Calculated properties

At the rev-vdW-DF2 level, the dissociation of adsorbed BHF into adsorbed BH and F on Mo(110) shows a length of the breaking B-F bond in the transition state of 1.89 Å, an abs(ν_imag) at the TS, rigid slab of 292 cm^-1, a q_ads(TS), net Bader charge of -0.93 e and a ZPE(TS) − ZPE(reactant state) of -0.04 eV.

At the rev-vdW-DF2 level, BF* → B* + F* on Rh(111) shows a length of the breaking B-F bond in the transition state of 2.33 Å, an abs(ν_imag) at the TS, rigid slab of 152 cm^-1, a q_ads(TS), net Bader charge of -0.14 e and a ZPE(TS) − ZPE(reactant state) of -0.04 eV.